Calculated properties

Ce-Cu-Sn compound CeCu2Sn2 (P4/nmm, #129)
functional: r2SCAN
magnitude of ms(Ce) with SOC: 1.03 μ_B

potassium lead manganese fluoride K3PbMn2F9 (P-3m1, #164)
functional: r2SCAN+U shifted to the HSE06 gap
direct absorption edge (α = 1 μm⁻¹): 4.64 eV
calculated absorption onset energy minus bandgap: 0.11 eV
direct absorption edge (α = 10 μm⁻¹): 4.67 eV
α_direct at λ = 589 nm: 0.00 per μm
theoretical maximum power conversion efficiency of a 0.5 μm thick solar cell from direct absorption: 0.0 %

CaEuH2Cl2 (P4mm, #99)
functional: r2SCAN
energy separation to the next valence band of the same spin: 0.00 eV

C14H13NO4S (P-1)
functional: r2SCAN+rVV10
occupation n_2p per N atom: 4.0
VBM-referenced center of mass of the occupied N 2p partial DOS: -5.03 eV
occupation n_3p per S atom: 1.5
VBM-referenced center of mass of the occupied S 3p partial DOS: -7.28 eV